Computed values

KPrF4 (space group Pnma), temp. 600 K
functional: r²SCAN
κ_L: 1.5 W m-1 K-1
κ_lat without phonon-isotope scattering: 1.5 W m-1 K-1
lattice thermal conductivity κ_L for 100 nm grains: 1.3 W m-1 K-1
lattice thermal diffusivity α_L: 0.56 mm²/s
isochoric heat capacity per unit volume: 2.62 MJ/(m³ K)
heat-capacity-weighted anharmonic phonon linewidth as a percentage of frequency: 7.4

Ca2HfTiO6 (space group P21/c), at 600 K
functional: r²SCAN
a-axis lattice thermal conductivity: 2.5 W m-1 K-1
lattice thermal conductivity along the b axis: 2.4 W m-1 K-1
phonon thermal conductivity parallel to c: 2.4 W m-1 K-1